Computed values

[r²SCAN] Ba2Cu4Zn5 [C2/m]: real permittivity ε′ at 633 nm = -12, imaginary part of the dielectric function at 633 nm = 14
[r²SCAN] PdPt2Ag4 [R-3m]: real permittivity ε′ at 633 nm = -7.8, imaginary part of the dielectric function at 633 nm = 15